First-principles data

Q: What does GGA-PBEsol give for GeSiO4 in P-421m (+2.4% biaxial strain in the (100) plane)?
A: The volume is 9 Å³ per atom.

Task: estimate the GGA-PBEsol result for ordered PdSi0.25Ge0.75 in P21/m (pressure: 3 GPa).
Answer: theoretical band gap 0.0 eV

Q: What does AM05 give for K2AgSbBr6 in Fm-3m?
A: The theoretical band gap is 0.7 eV.

Task: estimate the LDA result for NbNF in Pmn21.
Answer: volume 12 Å³ per atom

Q: What does r²SCAN give for ideal beta-cristobalite SiO2 (+1.2% strain applied along the [001] axis)?
A: The mean electron mass is 0.60 electron masses.
Experiment gives SiO2 (amorphous) an electron mass of 0.5 m_e (film, tunnelling effective mass, thermally grown thin oxide, Fowler-Nordheim tunnelling).

Task: estimate the r²SCAN result for HfNi2Si2 in I4/mmm (-1% uniaxial strain along [001]).
Answer: density of states within about 0.2 eV of the Fermi level 0.467 states/eV per atom

Task: estimate the EAM (force field) result for CuCoNi2 in R-3m (remark: without LO-TO splitting).
Answer: top optical phonon 312 cm⁻¹

Q: What does GGA-PBEsol give for LaRu3Si2 in P6/mmm?
A: The density of states within about 0.2 eV of the Fermi level is 0.918 states/eV per atom.

Q: What does r²SCAN give for Pb2SiSe4 in P21/c?
A: The hole mass (harmonic mean over directions) is 0.496 m_e.

Task: estimate the r²SCAN result for ordered Ge0.375Si0.625 in Cmm2 (-0.8% strain applied along the [010] axis).
Answer: longest distance from Si to its first shell of neighbours 2.396 Å and mean transverse strain 0.153 %

Task: estimate the PET-OMat-S (machine-learned potential) result for Co2NiSi6 in I4/mmm.
Answer: lowest optical phonon at the zone centre (negative if imaginary) 134.0 cm⁻¹

Task: estimate the GGA-PBE result for ordered W0.25Mo0.75N in P-3m1 (biaxial ε∥ = +2%, (0001) plane).
Answer: lattice constant a 2.914 Å, lattice constant c 11.33 Å, density 10.51 g/cm³, mean distance to the nearest neighbour 2.185 Å, shortest distance from N to its first shell of neighbours 2.164 Å and longest distance from N to its first shell of neighbours 2.225 Å

Task: estimate the GGA-PBE result for Ta2VC3 in P-3m1 (-1.6% strain applied along the [0001] axis).
Answer: volume 10 Å³ per atom

Q: What does GGA-PBE give for Ag2HN in R3m?
A: The theoretical band gap is 0.0 eV.

Q: What does PET-OMat-S (machine-learned potential) give for In2Ga2Sb3As in R3m?
A: The lowest optical phonon at the zone centre (negative if imaginary) is 28.12 cm⁻¹.

Q: What does r²SCAN give for GaAlO3 in Pm-3m?
A: The density of states within about 0.2 eV of the Fermi level is 0.371 states/eV per atom.